Simulation summary

## gas-phase reaction of the precursor Ru(cod)(CO)2 with the co-reactant SiH2Cl2, giving RuH(SiHCl2)(cod)(CO)2 by oxidative addition, cod: 1,5-cyclooctadiene
ωB97X-D3(BJ) results
reaction entropy at 298 K and 1 bar: -189.0 J/(mol K)
zero-point contribution to the reaction enthalpy: 8.0 kJ/mol

## the gas-phase protolysis BBr2NH2 + NH3 → BBr(NH2)2 + HBr
ωB97X-D3(BJ) results
reaction entropy at 298 K and 1 bar: -4.3 J/(mol K)
zero-point contribution to the reaction enthalpy: -6.2 kJ/mol

## protonolysis reaction Zn(C2H5)2 + (CH3)3CNH2 → Zn((CH3)3CNH)(C2H5) + C2H6 in the gas phase
ωB97X-D3(BJ) results
reaction entropy at 298 K and 1 bar: -18.8 J/(mol K)
zero-point contribution to the reaction enthalpy: -1.6 kJ/mol

## WCl2F4 + HCl → WCl3F3 + HF (gas-phase protonolysis)
ωB97X-D3(BJ) results
reaction entropy at 298 K and 1 bar: 9.0 J/(mol K)
zero-point contribution to the reaction enthalpy: 3.7 kJ/mol

## SiBr3OCH3 + CH3OH → SiBr2(OCH3)2 + HBr (gas-phase protonolysis)
ωB97X-D3(BJ) results
reaction entropy at 298 K and 1 bar: -25.4 J/(mol K)
zero-point contribution to the reaction enthalpy: -8.8 kJ/mol

## PtF6 + H2O2 → Pt(OOH)F5 + HF (gas-phase protonolysis)
ωB97X-D3(BJ) results
remark: a species has a lower, rearranged form
reaction entropy at 298 K and 1 bar: 5.4 J/(mol K)
zero-point contribution to the reaction enthalpy: -6.0 kJ/mol

## protonolysis reaction TaI5 + CH3CH(CH3)OH → Ta(CH3CH(CH3)O)I4 + HI in the gas phase
ωB97X-D3(BJ) results
reaction entropy at 298 K and 1 bar: -21.5 J/(mol K)
zero-point contribution to the reaction enthalpy: -11.9 kJ/mol

## gas-phase ligand exchange Ni(tmeda)Cl2 + SiH2I2 → Ni(tmeda)ClI + SiH2ClI, tmeda: tetramethylethylenediamine
ωB97X-D3(BJ) results
reaction entropy at 298 K and 1 bar: 6.3 J/(mol K)
zero-point contribution to the reaction enthalpy: 1.3 kJ/mol